{"compound": "hexagonal intermetallic ZrCuGa", "space_group": "P6_3/mmc", "system": "r2SCAN structure", "method": "GGA-PBEsol", "remark": "the lattice has imaginary phonons at 295 K in one or more functionals", "ballistic conductance per area (across the (0001) plane) [×10¹⁵ S/m²]": 0.745, "ballistic conductance per area (across the (10-10) plane) [×10¹⁵ S/m²]": 0.625, "ballistic conductance per area (across the (11-20) plane) [×10¹⁵ S/m²]": 0.639, "ballistic conductance per area (across the (10-11) plane) [×10¹⁵ S/m²]": 0.709}
{"compound": "tetragonal lanthanum ruthenium silicide (LaRu2Si2)", "space_group": "I4/mmm", "system": "r2SCAN structure", "method": "GGA-PBEsol", "ballistic conductance per area (across the (001) plane) [×10¹⁵ S/m²]": 0.642, "ballistic conductance per area (across the (100) plane) [×10¹⁵ S/m²]": 0.349, "ballistic conductance per area (across the (110) plane) [×10¹⁵ S/m²]": 0.370, "ballistic conductance per area (across the (101) plane) [×10¹⁵ S/m²]": 0.409, "ballistic conductance per area (across the (111) plane) [×10¹⁵ S/m²]": 0.377}